Calculations on the gas-phase reaction TeF2 → TeF + F with PBE0-D3(BJ) yield a Te-F bond distance to the departing ligand in the reactant complex of 1.888 Å, a total WMBO to the leaving ligand of 0.70, a relaxed force constant of the breaking bond of 406 N/m, a Q_Bader(L), L = leaving ligand, reactant geometry of -0.67 e and a vertical bond dissociation energy, electronic energy only of 377 kJ/mol.